Simulation summary

r2SCAN predicts that Cd<sub>2</sub>MgZn<sub>3</sub>Te<sub>6</sub> (P1, no. 1) has a formation enthalpy of -0.64 eV per atom.